Computed values

Calculations on a vacancy of P in zinc-blende GaP [F-43m] (net spin 0 μB at charge +1 and 1 μB at charge 0) with r2SCAN meta-GGA (remark: one charge is never the lowest (negative U); one vibration describes it poorly; such values missed their lab check) yield a Huang Rhys factor (charge +1, from the geometry of charge 0) of 41, an effective phonon energy (charge +1, along the +1/0 configuration coordinate) of 10 meV, a Huang Rhys factor (charge 0, from the geometry of charge +1) of 39, an effective phonon energy (charge 0, along the +1/0 configuration coordinate) of 10 meV and an emission width at 0 K (hole capture at charge 0) of 0.14 eV.
Calculations on B on C's site next to interstitial H in C [Fd-3m] (net spin 0 μB at charge 0 and 1 μB at charge -1) with HSE06 hybrid DFT (remark: the pair isn't bound at some charges; one vibration describes it poorly; such values missed their lab check) yield a Huang Rhys factor (charge 0, from the geometry of charge -1) of 9.8, an effective phonon energy (charge 0, along the 0/-1 configuration coordinate) of 165 meV and an effective phonon energy (charge -1, along the 0/-1 configuration coordinate) of 140 meV.
Calculations on the C_O–P_Si center in alpha-quartz silicon(IV) oxide (overall spin moment 0 μB when the defect charge is +3, 1 μB when it is +2) with r2SCAN meta-GGA (remark: one charge is never the lowest (negative U); the pair isn't bound at some charges; an unsure charge correction; one vibration describes it poorly; such values missed their lab check) yield a Huang Rhys factor (charge +3, from the geometry of charge +2) of 79, an effective phonon energy (charge +3, along the +3/+2 configuration coordinate) of 17 meV, a Huang Rhys factor (charge +2, from the geometry of charge +3) of 52, an effective phonon energy (charge +2, along the +3/+2 configuration coordinate) of 49 meV and an emission width at 0 K (electron capture at charge +3) of 0.52 eV.
With HSE06 hybrid DFT, we obtain for a Taᵢ center in alpha-aluminum(III) oxide [R-3c] (total magnetic moment 1 μB for q = 0 and 2 μB for q = -1, metastable configuration at q = 0) (remark: one charge is never the lowest (negative U); the spin is unsure; one vibration describes it poorly; such values missed their lab check) a Huang Rhys factor (charge 0, from the geometry of charge -1) of 47, an effective phonon energy (charge 0, along the 0/-1 configuration coordinate) of 41 meV, an effective phonon energy (charge -1, along the 0/-1 configuration coordinate) of 47 meV and an emission width at 0 K (hole capture at charge -1) of 0.52 eV.
With DD-r²SCAN, we obtain for F on N's site next to interstitial H in wurtzite GaN [P63mc] (net spin 0 μB at charge +3 and 1 μB at charge +2) (remark: one charge is never the lowest (negative U); the pair isn't bound at some charges; one vibration describes it poorly; from an extrapolated curve; such values missed their lab check) a Huang Rhys factor (charge +2, from the geometry of charge +3) of 33.
Calculations on the Sc_Al–Hᵢ center in w-aluminium nitride (total magnetic moment 0 μB for q = +1 and 1 μB for q = 0, metastable configuration at q = +1) with DD-r²SCAN (remark: one charge is never the lowest (negative U); one vibration describes it poorly; such values missed their lab check) yield a Huang Rhys factor (charge +1, from the geometry of charge 0) of 18, an effective phonon energy (charge +1, along the +1/0 configuration coordinate) of 219 meV, a Huang Rhys factor (charge 0, from the geometry of charge +1) of 29, an effective phonon energy (charge 0, along the +1/0 configuration coordinate) of 50 meV and an emission width at 0 K (electron capture at charge +1) of 0.47 eV.
Calculations on a Pd_Zr center in monoclinic zirconium(IV) oxide [P2₁/c] (overall spin moment 1 μB when the defect charge is -3, 0 μB when it is -4) with HSE06 hybrid DFT (remark: it has rearranged away from the named sites; a lower electronic state was found; one vibration describes it poorly; such values missed their lab check) yield a Huang Rhys factor (charge -3, from the geometry of charge -4) of 80, an effective phonon energy (charge -3, along the -3/-4 configuration coordinate) of 20 meV, a Huang Rhys factor (charge -4, from the geometry of charge -3) of 70 and an effective phonon energy (charge -4, along the -3/-4 configuration coordinate) of 22 meV.
Calculations on a Pᵢ center in zinc-blende indium monophosphide (overall spin moment 0 μB when the defect charge is +1, 1 μB when it is 0) with r2SCAN meta-GGA (remark: a lower electronic state was found; one vibration describes it poorly; from an extrapolated curve; such values missed their lab check) yield a Huang Rhys factor (charge 0, from the geometry of charge +1) of 77.
With r2SCAN meta-GGA, we obtain for the Ca_Ga–V_O center in beta-gallium sesquioxide (3 Ga around the O site (mean 1.91 Å) and 6 O around the Ga site (mean 2.00 Å), M = 0 μ_B for charge +1, 1 μ_B for charge 0) (remark: one charge is never the lowest (negative U); one vibration describes it poorly; such values missed their lab check) a Huang Rhys factor (charge +1, from the geometry of charge 0) of 86, an effective phonon energy (charge +1, along the +1/0 configuration coordinate) of 20 meV and an effective phonon energy (charge 0, along the +1/0 configuration coordinate) of 23 meV.
With HSE06 hybrid DFT, we obtain for the C_O–Si_Hf center in monoclinic hafnium(IV) oxide (O site with Hf coordination number 4 and average bond distance 2.20 Å, supercell moment 0 μB for charge 0, 1 μB for charge -1) (remark: it has rearranged away from the named sites; one charge is never the lowest (negative U); a lower electronic state was found; one vibration describes it poorly; from an extrapolated curve; such values missed their lab check) a Huang Rhys factor (charge -1, from the geometry of charge 0) of 76.
Calculations on Au on Hf's site in HfZrO4 [Pc] (net spin 1 μB at charge -2 and 0 μB at charge -3) with HSE06 hybrid DFT (remark: it has rearranged away from the named sites; one vibration describes it poorly; such values missed their lab check) yield a Huang Rhys factor (charge -2, from the geometry of charge -3) of 88, an effective phonon energy (charge -2, along the -2/-3 configuration coordinate) of 17 meV, a Huang Rhys factor (charge -3, from the geometry of charge -2) of 74, an effective phonon energy (charge -3, along the -2/-3 configuration coordinate) of 16 meV and an emission width at 0 K (electron capture at charge -2) of 0.39 eV.
Calculations on a vacancy of Ge in α-quartz GeO2 [P3121] (net spin 0 μB at charge 0 and 1 μB at charge -1, in a metastable form at charge 0) with HISS (remark: a lower electronic state was found; it has rearranged away from the named sites; one charge is never the lowest (negative U); one vibration describes it poorly; from an extrapolated curve; such values missed their lab check) yield a Huang Rhys factor (charge -1, from the geometry of charge 0) of 100.
Calculations on B on Be's site in wurtzite BeO [P63mc] (net spin 0 μB at charge +1 and 1 μB at charge 0) with r2SCAN meta-GGA (remark: one charge is never the lowest (negative U); one vibration describes it poorly; such values missed their lab check) yield a Huang Rhys factor (charge +1, from the geometry of charge 0) of 35, an effective phonon energy (charge +1, along the +1/0 configuration coordinate) of 107 meV, an effective phonon energy (charge 0, along the +1/0 configuration coordinate) of 73 meV and an emission width at 0 K (hole capture at charge 0) of 0.98 eV.
With HISS, we obtain for the O_C–Hᵢ center in 4H-carborundum [P6₃mc] (k-type C site, M = 1 μB (q = 0), M = 0 μB (q = -1), metastable structure at q = 0) (remark: one vibration describes it poorly; such values missed their lab check) a Huang Rhys factor (charge 0, from the geometry of charge -1) of 33, an effective phonon energy (charge 0, along the 0/-1 configuration coordinate) of 52 meV, an effective phonon energy (charge -1, along the 0/-1 configuration coordinate) of 54 meV and an emission width at 0 K (hole capture at charge -1) of 0.44 eV.
Calculations on the Al_Ge–S_Ge center in germanium-I (overall spin moment 1 μB when the defect charge is 0, 0 μB when it is -1) with DD-r²SCAN (remark: it has rearranged away from the named sites; one vibration describes it poorly; from an extrapolated curve; such values missed their lab check) yield a Huang Rhys factor (charge 0, from the geometry of charge -1) of 49.